Calculated properties

We ran r2SCAN on Hf3Nb3Pt2 (space group Pmm2) and found that its density of states within about 0.2 eV of the Fermi level is 0.587 states/eV per atom.
When TiMo2SiN2 (space group P4mm) is calculated with PBEsol, the density of states within about 0.2 eV of the Fermi level is 0.901 states/eV per atom.
When LiAc2OsSe6 (space group Fm-3m) is calculated with HSE06, the density of states within about 0.2 eV of the Fermi level is 0.798 states/eV per atom.
We ran TM on PtInSi (space group P4/nmm) (uniaxially strained by +1.5% along [110]) and found that its density of states within about 0.2 eV of the Fermi level is 0.322 states/eV per atom.
We ran PBEsol+SOC on BaLaMn2S5 (space group P4/mmm) ((001)-plane biaxial strain: -1.5%) and found that its density of states within about 0.2 eV of the Fermi level is 0.407 states/eV per atom, its largest spin moment on one atom is 3.597 μB and its largest orbital moment on one atom, in size is 0.004 μB.
When MgScIr4 (space group F-43m) (+0.5% uniaxial strain along [111]) is calculated with PBEsol, the density of states within about 0.2 eV of the Fermi level is 0.895 states/eV per atom, the energy relative to the unstrained cell is 0.373 meV/atom and the uniaxial stress, positive in tension is 1.470 GPa.
When MgAg5 (space group P-62m) is calculated with LDA, the density of states within about 0.2 eV of the Fermi level is 0.283 states/eV per atom.
When AuIn (space group Pnma) (uniaxially strained by +2.4% along [100]) is calculated with rev-vdW-DF2, the density of states within about 0.2 eV of the Fermi level is 0.315 states/eV per atom.
When Cu2AgSn6 (space group C2/m) is calculated with LDA, the density of states within about 0.2 eV of the Fermi level is 0.393 states/eV per atom.
When Hf2Zr4RuSn2 (space group Amm2) is calculated with HSE06, the density of states within about 0.2 eV of the Fermi level is 0.727 states/eV per atom.
We ran PBEsol+D3(BJ) on bismuth (space group Pnma) (initial space group P21/m) (remark: doubtful: the k-mesh, or the interpolation on it, may be too coarse) and found that its density of states within about 0.2 eV of the Fermi level is 0.446 states/eV per atom and its mean Fermi velocity is 6.080 10⁵ m/s.
We ran optB88-vdW on TiNi4Al5 (space group P4/mmm) (+1% biaxial strain in the (001) plane) and found that its density of states within about 0.2 eV of the Fermi level is 0.490 states/eV per atom.